First-principles data

Task: estimate the r2SCAN meta-GGA result for Sr₅Zn₄Al [P4/mmm].
Answer: E_form -0.15 eV/atom

Task: estimate the r2SCAN meta-GGA result for TiZn6Al [Cmmm].
Answer: interband part of Im ε(ω) at a photon energy of 3 eV 29 and interband part of Im ε(ω) at a photon energy of 5 eV 5.9

Q: What does r2SCAN+U shifted to the HSE06 gap give for K₄MnF₆ [R3̄c]?
A: The no(589 nm) is 1.43 and the nc(589 nm) is 1.44.

Task: estimate the r2SCAN+rVV10 shifted to the HSE06 gap result for Se2F [P1].
Answer: zero-frequency electronic refractive index 2.69, high-frequency dielectric constant ε∞ 7.26, refractive index n (λ = 589 nm) 3.43, zero-frequency electronic birefringence Δn(0) 0.971, Δn at 589 nm 2.296 and direct absorption edge (α = 1 μm⁻¹) 1.88 eV